Calculated properties

- amorphous 1:1:2 indium-gallium-zinc oxide, Zn atom (bonded to 5 O; to 4 O without the defect; 3.75 Å from the defect) at an O vacancy holding two H (charge 0; as two H on metals; the missing O was bonded to 1 Ga and 2 Zn; nearest metals Ga at 1.9 Å, Zn at 1.9 Å, Zn at 2.1 Å, Zn at 3.1 Å and Ga at 3.3 Å): r2SCAN (remark: not checked against measurements; a learned potential made the glass; with the core hole its sign may differ) initial-state Zn 1s binding-energy shift (relative to its element's mean in the defect-free film) -0.33 eV, initial-state Zn 1s binding-energy shift (relative to the same atom without the defect) -0.06 eV
- Ga-Zn-O in the amorphous phase (Ga:Zn at. ratio 1:2), Zn atom (bonded to 4 O; 3.91 Å from the defect) (the higher in coupling of 2 such) at an O vacancy (charge +2; the missing O was bonded to 1 Ga and 3 Zn; nearest metals Ga at 2.1 Å, Zn at 2.3 Å, Zn at 2.4 Å, Zn at 2.5 Å and Zn at 3.2 Å): HSE06 on r²SCAN geometries (remark: such values missed their lab check; a learned potential made the glass) quadrupole coupling C_Q of ⁶⁷Zn 27.2 MHz
- GaN, complex formed by iron replacing gallium and the nitrogen self-interstitial, charge 0, spin 2, about Cs symmetry, nucleus: Ga with 4 N at 1.86 to 1.92 Å, 3.49 Å from the atom with the most spin: HSE06 quadrupole coupling eQVzz/h of ⁶⁹Ga 28.5 MHz, field-gradient asymmetry η 0.33, net spin on the atom (in its Voronoi cell) -0.008 electrons, net s spin on the atom (in its PAW sphere) -0.005 electrons, net p spin on the atom (in its PAW sphere) -0.018 electrons, net d spin on the atom (in its PAW sphere) 0.002 electrons
- cleavage of iodine from surface-bound SiBrI3, with SiBrI2 and I both staying adsorbed, on Mo5Si3(110) terminated by silicon: optB88-vdW//rev-vdW-DF2 (remark: not checked against measurements) reaction energy (each species adsorbed separately) -0.54 eV
- iodine adatom on Si-terminated Mo3Si(110) bearing 11.8 preadsorbed Si atoms per square nanometre, 1.35 nm² cell: RPBE//rev-vdW-DF2 (remark: the same calculation in rev-vdW-DF2 missed its lab check on clean surfaces; the surface itself rearranges) adsorption energy (negative if bound) -2.15 eV, change in adsorption energy from the clean surface (positive if weaker) -0.13 eV
- Si–Si bond rupture in aqueous medium with HF2⁻ as the etching species (silicon represented by the cluster SiF3–SiH2F), 3 further explicit waters, etchant at 1 mol/L, associative path: ωB97M-V/SMD//B3LYP-D4 (remark: this method missed its lab check) electronic energy of the third intermediate relative to the separated reactants (adduct) -105.1 kJ/mol, electronic energy of the fourth transition state relative to the separated reactants (Si-Si breaks and H transfer) -44.0 kJ/mol, electronic energy of the product complex relative to the separated reactants -254.9 kJ/mol
- AbbA BaaB-stacked GaSe-type In2SeTe bilayer, upper layer Te-In-In-Se and lower layer Se-In-In-Te from the bottom, sites lettered from the bottom, anions in capitals: rev-vdW-DF2 with spin-orbit coupling (remark: not checked against measurements) valence band maximum relative to the vacuum above (at Γ) -5.443 eV, share of the valence band maximum on layer 1 from the bottom 50 %, share of the valence band maximum on layer 2 from the bottom 50 %, conduction band minimum relative to the vacuum above (at Γ) -4.924 eV, share of the conduction band minimum on layer 1 from the bottom 50 %, share of the conduction band minimum on layer 2 from the bottom 50 %
- H2O2/HCl oxidation of the Ge-Ge bond in GeH2(OH)-GeH3, a cluster model of germanium, in water, 3 further explicit waters, etchant at 1 mol/L, its parts already together, multistep oxidation: LC-ωPBE-D3(BJ)/SMD//B3LYP-D4 (remark: this method missed its lab check; ωB97M-V's barriers for Ge and SiGe are far above those from measured etch rates) Gibbs energy barrier at 25 °C (largest rise from the reactants or any minimum reached first, even off the path) 139.0 kJ/mol, log10 of the Eyring rate per bond in s⁻¹ (25 °C, 1 mol/L of preassociated etchant) -11.6
- (10-10) face of α-quartz SiO2 carrying 7.6 vicinal silanol groups per nm², etch step (*O)SiF3 + HCl(g) → *OH + SiClF3(g) (HCl breaking the last Si-O back bond; once the site has reacted with 2 HF), 1.31 nm² cell: r²SCAN+rVV10 (remark: not checked against measurements) adsorption energy before reaction (negative if bound) -0.44 eV, reaction energy (from the separated reactants to the separated products) 0.33 eV, reaction energy (from the separated reactants to the adsorbed products, before desorption) 0.01 eV, desorption energy of the gaseous product 0.32 eV
- AsGa, complex formed by magnesium replacing gallium and oxygen replacing arsenic, charge -2: r2SCAN (remark: such values missed their lab check; one k-point can split like atoms by about 0.3 eV) initial-state As 3d binding-energy shift from the perfect crystal (one atom 3.0 Å from the defect's centre) -0.89 eV, initial-state As 3d binding-energy shift from the perfect crystal (mean over 2 atoms 3.5 Å from the defect's centre) -0.91 eV, initial-state As 3d binding-energy shift from the perfect crystal (mean over 2 atoms 3.8 Å from the defect's centre) -0.44 eV, initial-state As 3d binding-energy shift from the perfect crystal (mean over 2 atoms 3.9 Å from the defect's centre) -0.32 eV, initial-state As 3d binding-energy shift from the perfect crystal (mean over 2 atoms 4.5 Å from the defect's centre, the lower in value of 2 sorts there) -0.72 eV, initial-state As 3d binding-energy shift from the perfect crystal (mean over 2 atoms 4.5 Å from the defect's centre, the higher in value of 2 sorts there) -0.31 eV
- H interstitial near the SiO2/Si(001) interface (model 2), 7.0 Å into the Si from interface 2, bonded to 2 Si at charge +1, bonded to 1 Si at charge -1, Fermi level at the VBM of Si, against H2 molecules: HSE06 (remark: one site in one model; its depth differs with its charge; not checked against measurements) formation energy (charge -1) 2.37 eV
- ordered Hf0.5Zr0.5O2 [Pc], complex formed by fluorine replacing oxygen and scandium replacing hafnium, an ordered alloy, in its lowest form at each charge: DD-r²SCAN (remark: its two charges lie on unlike sites or axes; not checked against measurements) transition level above valence band (-1/-2) 6.02 eV, pressure coefficient of the transition level's height above the valence band (-1/-2) 19 meV/GPa, pressure coefficient of the transition level's depth below the conduction band (-1/-2) -6 meV/GPa
- gaseous CFCl2Br, name: bromodichlorofluoromethane: binary-encounter-Bethe (BEB) theory on Hartree-Fock orbitals with an ωB97M-V threshold (remark: this method missed its lab check) peak total electron-impact ionization cross section 11.7 Å²
- amorphous 3:2:1 indium-gallium-zinc oxide, O atom (neighbours Ga at 1.82 Å (which has 4 O), Ga at 1.89 Å (4 O), In at 2.08 Å (5 O); 3.35 Å from the defect) at an O vacancy holding one H (charge +1; as H on metal; the missing O was bonded to 1 In and 2 Ga; nearest metals Ga at 1.7 Å, Ga at 2.1 Å, In at 2.5 Å, Ga at 3.0 Å and Zn at 3.6 Å): LAK ΔSCF on r²SCAN geometries (remark: not checked against measurements; a learned potential made the glass; without the cell's charged background, about 0.2 eV higher per unit of positive charge) core-level O 1s binding-energy shift (relative to its element's mean in the defect-free film) 0.19 eV
- third transition state in the aqueous cleavage of the Si-O bond of SiF3-OGa(OH)2(H2O) (a cluster model of a silicate of Ga) by OH⁻, 3 further explicit waters, etchant at 1 mol/L, associative path; at this point: H transfer: ωB97M-V/SMD//B3LYP-D4 Si-O Wiberg bond order (bond to the leaving group) 0.65, intrinsic atomic orbital charge on the central Si 2.00 e, intrinsic atomic orbital charge on the leaving O -0.92 e
- beta-Si3N4 [P63/m], C on Si's site next to Ge on Si's site, charge -1, spin 1/2, about C1 symmetry, nucleus: Ge with 4 N at 1.81 to 1.88 Å, part of the defect, 3.02 Å from the atom with the most spin: HSE06 (remark: the isotropic part lacks core polarization) isotropic ⁷³Ge hyperfine coupling a -77.0 MHz, axial ⁷³Ge hyperfine coupling b (A∥ = a + 2b) -2.47 MHz
- freestanding monolayer h-BN, one impact of a neutral 25 eV H atom, incident along the normal, on a line that passes 0.71 Å from B at the top and 0.73 Å from N at the top, slab at 0 K: r²SCAN molecular dynamics (remark: one trajectory, not a mean) kinetic energy of the atoms that stay (at the run's end, after 87 fs) 2.17 eV, gain in potential energy (at the run's end, after 87 fs) 1.91 eV, energy carried off by the damping that stands for the surrounding solid (at the run's end, after 87 fs) 0.11 eV
- In-Zn-O in the amorphous phase (In:Zn at. ratio 1:1), O atom (bonded to 1 In and 3 Zn at 1.91 to 2.19 Å), defect-free, quenched sample 7: LAK on r²SCAN geometries (remark: such values missed their lab check; a learned potential made the glass) quadrupole coupling C_Q of ¹⁷O -2.59 MHz
- otherwise clean InN(11-20), reaction CH3* + H* → CH4(g) (recombinative desorption) at two bonded surface atoms (In-CH3 and N-H), 1.40 nm² cell: ωB97M-V//r²SCAN+rVV10 (remark: r2SCAN+rVV10 missed its lab check on barriers; a higher saddle may lie on the way; the saddle covers only a later part of the step; the surface rearranged as it relaxed) activation barrier 1.92 eV
- GaInO4Zn [P2/m], complex formed by tin replacing gallium and tungsten replacing indium, with its cations ordered, on the In site with 6 O neighbours at a mean 2.19 Å, net spin 1 μB at charge +3 and 2 μB at charge +2: r2SCAN (remark: the same atoms are lower as another defect; the pair isn't bound at some charges; such barriers missed their lab check, and real ones can be far lower) classical capture barrier from the configuration-coordinate curves (hole capture at charge +2) 0.14 eV
- 3C-CSi [F-43m], complex formed by boron replacing silicon and boron replacing silicon, 3C polytype, charge -1, spin 1/2, about Cs symmetry, nucleus: C with 1 B at 1.65 Å and 3 Si at 1.90 to 1.91 Å, 3.14 Å from the atom with the most spin, mean of 2 alike: r²SCAN on HSE06 geometries net spin on the atom (in its Voronoi cell) 0.029 electrons
- Mg ad-cluster of 4 atoms on Ru(0001), lowest heaped or upright form: r²SCAN+rVV10 shortest Mg-Mg distance within the cluster 3.05 Å, shortest distance to a surface Ru atom 2.58 Å, net Bader charge on the cluster 3.16 e, net Hirshfeld spin moment on the cluster 0.5 μB, adhesion energy against the free cluster frozen in this shape (positive if bound) 6.99 eV
- monoclinic HfO2, complex formed by niobium replacing hafnium and silicon replacing hafnium, charge +1, atom: Si with 4 O at 1.64 to 1.72 Å, part of the defect: HSE06 ΔSCF on r²SCAN geometries (remark: such values missed their lab check; the frozen core may make Si's shifts 10 to 20% too large) core-level Si 2p binding-energy shift (relative to Si on Hf's site at charge 0) 0.12 eV
- amorphous In-Ga oxide (In:Ga = 1:2), O atom (of a hydroxyl; neighbours Ga at 2.06 Å (which has 6 O), Ga at 2.08 Å (4 O), In at 2.23 Å (6 O); H at 1.034 Å; 1.03 Å from the defect) at interstitial H (charge -1; as a hydroxyl; nearest metals In at 2.5 Å, In at 2.5 Å, Ga at 2.5 Å, Ga at 2.6 Å and In at 2.6 Å): HSE06 ΔSCF on r²SCAN geometries (remark: a learned potential made the glass; metals trap two of the electrons, and in HSE06 such forms are almost never as stable as charge +1; without the cell's charged background, about 0.2 eV higher per unit of positive charge) core-level O 1s binding-energy shift (relative to its element's mean in the defect-free film) 0.25 eV